DFT results

Formula	Space group	Case	Theory	Remark	Formation energy from the elements [eV atom⁻¹]
Tl₂SrZn₂S₄	C2/m	-	vdW-DF2	-	-1.2
Cs3TaO2S2	Imm2	-	DFT-LDA	doubtful: it includes the strain energy of another functional's geometry	-1.9
Si₃CGe₂	P-4m2	-	HSE06 hybrid DFT	doubtful: it includes the strain energy of another functional's geometry	0.3
SnAsO₄F	C2/m	-	SevenNet-0 (machine-learned potential)	-	-1.5
W2Mn3Au	P63/mmc	-	MACE-MPA-0 (machine-learned potential)	-	0.2
CsCuSe	P63/mmc	-	r2SCAN meta-GGA	-	-0.8
CdMg₄S₂Se₃	I-4m2	-	PET-OMat-S (machine-learned potential)	-	-1.2
SiGeSb2Se6	R-3	R-3 order with 100% unlike pairs	MACE-MPA-0+D3(BJ) (machine-learned potential)	-	-0.3
W₂Ta₃Ni	P4/mmm	-	HSE06 hybrid DFT	-	0.1
MgB₂S₄	I4/m	-	RPA@r2SCAN	-	-0.9
CaRh₃Ga₂	P6/mmm	-	DFT-LDA	-	-0.7
YWN₃	P2₁/m	-	SevenNet-l3i5 (machine-learned potential)	-	-1.0